Computed values

compound & functional & remark & result \\
\hline
W(111) (Pm-3n) on top of Ge(111) (Fd-3m) & r²SCAN+rVV10 & this method failed a lab check: work of separation & ideal work of separation 3.86 J/m^2 \\
NiAl(110)/AlN(11−20) (wurtzite type) interface & r²SCAN+rVV10 & this method failed its lab check & ideal work of separation 2.18 J/m^2; work of adhesion (limited to the metal's work of cohesion) 2.18 J/m^2; wetting angle θ 85 degrees \\
Imma Ca3GeO(110) on P-3m1 Nd2O2S(0001) & r²SCAN+rVV10 & - & ideal work of separation 1.53 J/m^2; minimum distance across the interface d_min 2.19 Å; interface dipole potential step ΔV 1.05 eV \\
Ag(111)/TaC(001) (rock salt type) interface & r²SCAN+rVV10 & - & ideal work of separation 1.68 J/m^2; work of adhesion (limited to the metal's work of cohesion) 1.68 J/m^2; wetting angle θ 69 degrees; interface distance d_int 2.63 Å \\
TiN(001)/Sc2Si2O7(111) (thortveitite type) interface & r²SCAN+rVV10 & this method failed a lab check: a work of adhesion's change between two substrates & ideal work of separation 1.01 J/m^2; work of adhesion (limited to the metal's work of cohesion) 1.01 J/m^2; wetting angle θ 116 degrees \\
RuAl(110) (Pm-3m) on top of Y2O3(110) (Ia-3) & r²SCAN+rVV10 & this method failed a lab check: work of separation & ideal work of separation 1.37 J/m^2 \\
TiSi2(111) (Fddd) on top of Al2O3(100) (C2/m) & r²SCAN+rVV10 & this method failed a lab check: work of separation & ideal work of separation 0.36 J/m^2 \\
Ba3In2O6(001) (I4/mmm) on top of SiC(110) (F-43m) & r²SCAN+rVV10 & - & ideal work of separation 1.38 J/m^2; minimum distance across the interface d_min 1.71 Å; interface dipole potential step ΔV -2.76 eV \\
double-layer Ti5P2Te4 & r²SCAN+rVV10 & this method failed a lab check: work of separation & W_sep 0.377 J/m^2 \\
PtSn2(111) (Fm-3m) on top of Nb5B6(010) (Cmmm) & r²SCAN+rVV10 & - & ideal work of separation 2.64 J/m^2; minimum distance across the interface d_min 2.61 Å; ΔΦ (PtSn2 relative to Nb5B6) 0.26 eV \\
W(110)/TaC(001) (rock salt type) interface & r²SCAN+rVV10 & - & ideal work of separation 3.99 J/m^2; work of adhesion (limited to the metal's work of cohesion) 3.99 J/m^2; wetting angle θ 89 degrees; interface distance d_int 1.51 Å \\
Nb(110)/PbO(001) (litharge type) interface & r²SCAN+rVV10 & this method failed its lab check & ideal work of separation 0.80 J/m^2; work of adhesion (limited to the metal's work of cohesion) 0.80 J/m^2; wetting angle θ 133 degrees \\
Au(111) (Fm-3m) on top of Li3As(0001) (P6_3/mmc) & r²SCAN+rVV10 & this method failed a lab check: work of separation & ideal work of separation 1.11 J/m^2 \\
ZrSi2(001) (Cmcm) on top of ZrCl2(0001) (R3m) & r²SCAN+rVV10 & this method failed a lab check: work of separation & ideal work of separation 0.30 J/m^2 \\
Ag(001)/VN(001) (rock salt type) interface & r²SCAN+rVV10 & - & ideal work of separation 1.34 J/m^2; work of adhesion (limited to the metal's work of cohesion) 1.34 J/m^2; wetting angle θ 88 degrees; interface distance d_int 2.40 Å \\
BaO2(001) (I4/mmm) on top of Ag2O3(010) (Fdd2) & r²SCAN+rVV10 & - & ideal work of separation 0.87 J/m^2; minimum distance across the interface d_min 2.48 Å; interface dipole potential step ΔV -1.71 eV \\
FeSn(0001) (P6/mmm) on top of LaPt2(111) (Fd-3m) & r²SCAN+rVV10 & - & ideal work of separation 3.40 J/m^2; minimum distance across the interface d_min 2.66 Å; ΔΦ (FeSn relative to LaPt2) 0.72 eV \\
AlSb(110) (F-43m) on top of RbI(100) (Fm-3m) & r²SCAN+rVV10 & - & ideal work of separation 0.20 J/m^2; minimum distance across the interface d_min 2.79 Å; interface dipole potential step ΔV 1.26 eV \\
Rh(111)/Ni2Si(210) (Co2Si type) interface & r²SCAN+rVV10 & this method failed its lab check & ideal work of separation 4.37 J/m^2; work of adhesion (limited to the metal's work of cohesion) 4.37 J/m^2; wetting angle θ 50 degrees \\
Re(0001) on LiNbO3(11−20) (lithium niobate structure) & r²SCAN+rVV10 & this method failed a lab check: a work of adhesion's change between two substrates & ideal work of separation 1.65 J/m^2; work of adhesion (limited to the metal's work of cohesion) 1.65 J/m^2; wetting angle θ 119 degrees \\
TiSi(001) (Pnma) on top of Cu3Sn(001) (Pmmn) & r²SCAN+rVV10 & - & ideal work of separation 2.17 J/m^2; minimum distance across the interface d_min 2.21 Å; ΔΦ (TiSi relative to Cu3Sn) -0.54 eV \\
Cu(001)/TiSi-ended Ti5Si3(10−11) (Mn5Si3 type) interface & r²SCAN+rVV10 & - & ideal work of separation 3.29 J/m^2; work of adhesion (limited to the metal's work of cohesion) 3.29 J/m^2; wetting angle θ 51 degrees; interface distance d_int 0.90 Å \\
FePt(100) (P4/mmm) on top of Sb2Te2Se(0001) (R-3m) & r²SCAN+rVV10 & this method failed a lab check: work of separation & ideal work of separation 1.70 J/m^2 \\
Mo3Ga(111) (Pm-3n) on top of InSe(0001) (P-6m2) & r²SCAN+rVV10 & this method failed a lab check: work of separation & ideal work of separation 1.81 J/m^2 \\
Ni3Si(100) (Pm-3m) on top of ZrGeO4(001) (I4_1/a) & r²SCAN+rVV10 & this method failed a lab check: work of separation & ideal work of separation 1.55 J/m^2 \\
Na(110)/Na2O(111) (antifluorite type) interface & r²SCAN+rVV10 & this method failed a lab check: a work of adhesion's change between two substrates & ideal work of separation 0.26 J/m^2; work of adhesion (limited to the metal's work of cohesion) 0.26 J/m^2; wetting angle θ 90 degrees \\
PdSi(011) (Pnma) on top of Ag2ZnSnS4(103) (I-42m) & r²SCAN+rVV10 & this method failed a lab check: work of separation & ideal work of separation 1.41 J/m^2 \\
Ni3Sn4(001) (C2/m) on top of InGaSb2(001) (P-4m2) [zincblende (100)] & r²SCAN+rVV10 & this method failed a lab check: work of separation & ideal work of separation 1.20 J/m^2 \\
MgB7(011) (Imma) on top of TaRuSb(110) (F-43m) & r²SCAN+rVV10 & - & ideal work of separation 3.05 J/m^2; minimum distance across the interface d_min 2.16 Å; interface dipole potential step ΔV 0.92 eV \\
Bi(0001) (R-3m) on top of GeS2(001) (P2_1/c) & r²SCAN+rVV10 & this method failed a lab check: work of separation & ideal work of separation 0.22 J/m^2 \\
TiO2(101) (P4_2/mnm) on top of BaPdS2(010) (Cmcm) & r²SCAN+rVV10 & - & ideal work of separation 0.56 J/m^2; minimum distance across the interface d_min 2.63 Å; interface dipole potential step ΔV 1.30 eV \\
Fdd2 Au2O3(110) on R-3m KTbS2(10-14) & r²SCAN+rVV10 & - & ideal work of separation 2.72 J/m^2; minimum distance across the interface d_min 2.25 Å; interface dipole potential step ΔV 1.73 eV \\